With MACE-MPA-0 (machine-learned potential), we obtain for Si₂Ti₂Zr (I4/mmm) a second-order elastic constant C44 of 84.55 GPa and an isotropic Poisson ratio (VRH) of 0.356.

When O3Re (Pm-3m) is measured, the C44 is 68 GPa (O3Re type, single crystal, 303 K, free vibration resonance), the Poisson's ratio is 0.235 (cubic, 293 K, Hill average from single-crystal elastic constants, resonance) and the Debye temperature is 544 K (O3Re type, single crystal, 78 K, from elastic constants). With optB88-vdW, we obtain for cubic O₃Re a second-order elastic constant C44 of 69.42 GPa, an isotropic Poisson ratio (VRH) of 0.278, a longitudinal wave velocity of the polycrystalline aggregate of 7.560 km/s, a polycrystalline transverse sound velocity of 4.194 km/s and a θD from the mean sound velocity of 587.1 K.